Simulation summary

* rhombohedral ThPb [R-3m, rhombohedral]: PET-MAD-S 1.6 (machine-learned potential) relative total energy (I41/amd phase taken as zero) 158.1 meV/atom
* corundum-type In2S3: PBEsol+D3 (remark: doubtful: it includes the strain energy of another functional's geometry) relative total energy (I41/amd phase taken as zero) -7.86 meV/atom
* orthorhombic CoFe [Cmmm, orthorhombic]: PET-OMat-S (machine-learned potential) relative total energy (I41/amd phase taken as zero) -59.42 meV/atom
* NaLaS2 [R-3m]: DFT-PBE (remark: doubtful: it includes the strain energy of another functional's geometry) relative total energy (I41/amd phase taken as zero) -1.85 meV/atom
* zinc-blende CuCl: PBE+D3(BJ) relative total energy (I41/amd phase taken as zero) -11.32 meV/atom
* rhombohedral CaZnO2 [R-3m, rhombohedral]: DFT-PBE (remark: doubtful: it includes the strain energy of another functional's geometry) relative total energy (I41/amd phase taken as zero) 21.64 meV/atom
* orthorhombic H2O [Cmc21, orthorhombic]: r²SCAN+D3(BJ) relative total energy (I41/amd phase taken as zero) -10.82 meV/atom
* hexagonal AuBr [P63mc, hexagonal]: DFT-PBE (remark: doubtful: it includes the strain energy of another functional's geometry) relative total energy (I41/amd phase taken as zero) 247.6 meV/atom